DFT results

| compound | space group | case | functional | remark | result |
|---|---|---|---|---|---|
| an O dangling bond (backed by two Hf) with added H near the interface of amorphous HfO2 on monolayer MoS2 | - | 1.2 Å into the amorphous HfO2 from interface 2 | HISS | one site in one model; a lower structure may be missing; not checked against measurements | binding energy Eb referenced to an isolated H atom, positive for a bound state, with the defect charge unchanged at 0 5.23 eV; energy to remove the bound H as a free atom, with EF at mid-gap in monolayer MoS₂ 4.43 eV; H binding energy vs. the free atom, positive when bound, EF at the 1L-MoS₂ CBM 3.36 eV |
| α-AlF3(01-12) at its fivefold site | - | reaction Al(PEt3)* + 3 F* → Al vacancy + AlF3(PEt3)(g) at a top Al atom (originally bonded to 5 F), 1.92 nm² cell | r2SCAN+rVV10 | not checked against measurements | desorption energy (E_des) of the etch product 5.98 eV |
| hydroxylated α-quartz SiO₂(101̄0) with 7.6 vicinal silanol groups per nm² | - | Cl atom (bonded to Hf; 2.3 Å above the adsorbate-free surface's top heavy atom; one of 3 alike) of intact adsorbed HfCl4, coverage 0.76 per nm² | r2SCAN+rVV10 | - | internuclear distance of the chlorine-hafnium bond 2.32 angstrom |
| gas-phase dissociative electron attachment e⁻ + TiCl3(hfac) → TiCl2(hfac) + Cl⁻ | - | hfac: hexafluoroacetylacetonato | B2GP-PLYP-D3(BJ)//ωB97X-D3(BJ) | not checked against measurements | 0 K thermochemical threshold energy -0.24 eV |
| cleavage of the Si–O bond in the Ti silicate model cluster SiF₃-OTi(OH)₃ by aqueous OH⁻ | - | 3 further explicit waters, etchant at 1 mol/L, an alternative to the lowest path found, associative path | r2SCAN-D4/SMD//B3LYP-D4 | this method missed its lab check; the metal has fewer neighbors than in many solids, so may react far more easily than its film; the metal may hold too few waters; forms with a further bridge, which can be much lower, were left out | ΔG‡(25 °C, largest rise from reactants or any earlier minimum) 52.2 kJ/mol |
| (101̄4) MnCl₂ | - | reaction Mn* + CNCH3(g) → Mn(CNCH3)* at a top Mn atom (originally bonded to 5 Cl), 1.58 nm² cell | HSE06-D3(BJ)//r2SCAN+rVV10 | not checked against measurements | ligand uptake energy (negative = exothermic) -0.90 eV |
| HfSiO4 | I41/amd | F on O's site next to N on O's site, charge +1, spin 1/2, about Cs symmetry, nucleus: O with 1 Si at 1.63 Å and 2 Hf at 2.10 to 2.32 Å, 2.96 Å from the atom with the most spin, mean of 2 alike | r2SCAN on HSE06 geometries | in a test radical the isotropic part was over 25% off the all-electron value | ¹⁷O Fermi contact term -4.83 MHz; electron–nuclear dipolar coupling constant T for ¹⁷O (A∥ = A_iso + 2T) -2.52 MHz |
| amorphous In-Ga-O with In:Ga = 3:1 | - | O atom (bonded to 4 In; 2.63 Å from the defect) at an O vacancy (charge +2; the missing O was bonded to 3 In and 1 Ga; nearest metals In at 2.2 Å, Ga at 2.2 Å, In at 2.3 Å, In at 2.5 Å and In at 3.3 Å) | HSE06 on r2SCAN geometries | such values missed their lab check; a learned potential made the glass; the structure isn't a minimum in HSE06 | electric quadrupole coupling constant C_Q of the O-17 nucleus 2.24 MHz |
| SiI₃OH(ads) → SiI₃(ads) + OH(ads) on Mo₅Si₃(110) with Si termination | - | - | harmonic transition-state theory on rev-vdW-DF2 | this method missed its lab check on barriers; an adsorbed state has a lower form, perhaps behind a barrier; the path may rise further; only an estimate, as no saddle converged | log₁₀ of the forward rate constant kf (s⁻¹) at 200 °C 10.5; log₁₀ of the forward rate constant kf (s⁻¹) at 300 °C 10.9; log₁₀ of the forward rate constant kf (s⁻¹) at 400 °C 11.2 |
| ordered Hf₀.₅Zr₀.₅O₂ | Pc | H–Mg complex (Hᵢ–Mg_Hf), polar orthorhombic phase, Hf and Zr in alternate (001) planes, charge 0, spin 1/2, about C1 symmetry, nucleus: Mg with 7 O at 2.06 to 2.36 Å and 1 H at 2.14 Å, part of the defect, 2.1 Å from the atom with the most spin | HSE06 hybrid DFT | this charge is never the stable one; the isotropic part lacks core polarization | isotropic HFCC of magnesium-25 2.85 MHz; b(²⁵Mg) = (A∥ − a)/2 -0.25 MHz |
| amorphous In-Ga-O with In:Ga = 1:1 | - | Ga atom (neighbours O at 1.83, 1.85 and 1.86 Å; H at 1.64 Å; nearest metal In at 3.17 Å; 1.64 Å from the defect) at an O vacancy holding one H (charge -1; as H on metal; the missing O was bonded to 1 In and 2 Ga; nearest metals Ga at 1.7 Å, In at 2.0 Å, Ga at 3.0 Å, Ga at 3.5 Å and Ga at 3.5 Å) | HSE06 on r2SCAN geometries | such values missed their lab check; a learned potential made the glass; it may ionize in a larger cell; metals trap two of the electrons, and in HSE06 such forms are almost never as stable as charge +1; includes a lasting rearrangement of the glass | C_Q(⁷¹Ga) 14.4 MHz; electric field gradient asymmetry parameter 0.49 |
| amorphous In-Ga-Zn oxide (In:Ga:Zn = 3:1:2) | - | O atom (bonded to 3 In and 1 Zn; 2.86 Å from the defect) at an O vacancy with one H 2.8 Å away (charge -1; as H on metal; the missing O was bonded to 1 In, 1 Ga and 2 Zn; the metals nearest to the vacant site are Ga at 1.5 Å, In at 1.8 Å, Zn at 2.7 Å, Zn at 2.9 Å and Zn at 3.0 Å) | r2SCAN meta-GGA | not checked against measurements; a learned potential made the glass; it may ionize in a larger cell; metals trap two of the electrons, and in HSE06 such forms are almost never as stable as charge +1; without the cell's charged background, about 0.2 eV higher per unit of positive charge; with the core hole its sign may differ | initial-state contribution to the O 1s binding energy shift from the average over O atoms in the defect-free film -0.24 eV; initial-state O 1s core-level binding energy shift relative to the same atom in the defect-free structure -0.20 eV |
| the gas-phase protolysis SiH(CH3)3 + H2 → SiH2(CH3)2 + CH4 | - | - | PBE0-D3(BJ)//ωB97X-D3(BJ) | - | heat of reaction ΔH at 298 K -13.0 kJ/mol |
| Ti2AlN | P63/mmc | MAX-phase structure, in shear on (0001) along [1-100], other stresses relaxed | r2SCAN meta-GGA | - | lowest vibrational frequency of a small supercell strained 12.2% in shear (rigid translations removed, imaginary shown as negative) 0.42 THz |
| rock salt AlN with Zn on 25% of the cation sites and Ge on 25% of the cation sites | - | stress-free, one quasi-random Al24Zn12Ge12N48 cell | r2SCAN+rVV10 | not checked against measurements | a lattice parameter 4.139 angstrom |
| bixbyite indium oxide | Ia3̄ | N–Ga complex (N_O–Ga_In), charge 0, spin 1/2, on the In site with 6 O at a mean 2.19 Å, about C1 symmetry | PBEsol on HSE06 geometries | - | integrated spin density summed over all Ga sites -0.01 electrons; integrated spin density summed over all In sites 0.01 electrons; integrated spin density summed over all N sites 0.74 electrons; integrated spin density summed over all O sites 0.26 electrons |